First-principles data

| formula | symmetry | method | remark | magnetic moment per atom [μB per atom] |
|---|---|---|---|---|
| Mn2CoSi | Pnma | r2SCAN+rVV10 | - | 0.00 |
| potassium hexafluoroplatinate(IV) (K2PtF6) | P-3m1 | r2SCAN+rVV10 | - | 0.00 |
| Sc2CoCuSn2 | P3m1 | DFT-r2SCAN | - | 0.00 |
| Ba2PdCu3 | P6/mmm | DFT-r2SCAN | - | 0.00 |
| PrBeSi | P63/mmc | DFT-PBE | 4f moments left out | 0.00 |
| KNa2CrF6 | P4mm | r2SCAN+U | - | 0.00 |
| ErSF | P4/nmm | DFT-r2SCAN | 4f moments left out | 0.00 |
| LiCrSe2 | Pnnm | DFT-r2SCAN | the magnetic order is undecided | 0.75 |
| Sm5CuBi3 | Pnma | DFT-r2SCAN | 4f moments left out; the magnetic order is undecided | 0.07 |
| Mn4FeIr | P4/mmm | DFT-r2SCAN | - | 0.96 |
| Na3WBr6 | R-3 | r2SCAN+rVV10 | - | 0.00 |
| BaAs3 | C2/m | DFT-r2SCAN | - | 0.00 |
| t-lithium iron(III) oxide | Pna2_1 | r2SCAN+U | - | 0.00 |
| CsAuThTe3 | Cmcm | r2SCAN+rVV10 | - | 0.00 |
| Sr2CrWO6 | I4/mmm | r2SCAN+U | - | 0.00 |
| lithium metaphosphate (LiPO3) | Pbcn | DFT-HSE06 | - | 0.00 |